Simulation summary

ZnSe in #186, ε_[11-20] = -2.4%, uniaxial by r²SCAN => lowest zone-centre optic mode frequency (negative when imaginary) 20.86 1/cm